Simulation summary

| crystal | functional | remark | ΔrE for separately adsorbed species [eV] |
|---|---|---|---|
| decomposition of adsorbed CHCHCCH to adsorbed C2H2 and adsorbed CHC on the Ir(100) surface | rev-vdW-DF2 | not checked against measurements | -0.27 |